tetragonal Ti2AgH2 (I4/mmm) / PBEsol / calculated bandgap 0.00 eV
cubic V4Co4Si3Ge (P-43m) / B3PW91 / calculated bandgap 1.87 eV
rhombohedral In5N4 (R-3m) / LDA (VWN) / calculated bandgap 0.00 eV
Hg3As2Cl2 (P-1) / QSGW / calculated bandgap 1.77 eV
CaHfO3 (R-3c) / HSE06 / calculated bandgap 5.94 eV
monoclinic Cu2HgTiSSe3 (Cm), shear strain of +4.5% between the [001] and [010] directions / HSE06 / calculated bandgap 1.03 eV
Ba2OsBiO6 (R-3), -0.75% uniaxial strain along [1-100] / PBEsol (remark: not the ground state; doubtful: the cells may differ in a second way, such as a distortion that only some of them made, so their differences needn't come from the stated change) / calculated bandgap 0.21 eV
rhombohedral Cd3SnS3Te (R3m), cell parameters taken from Cd3ZnS3Te / HSE06 / calculated bandgap 1.51 eV